Computed values

MS2 predicts that Al4GaSb3Se3 [Pmm2] (remark: doubtful: it includes the strain energy of another functional's geometry) has a ΔH_mix relative to Al5Sb3Se3 (Pmm2) and Ga5Sb3Se3 (Pmm2) of -24.07 meV per atom.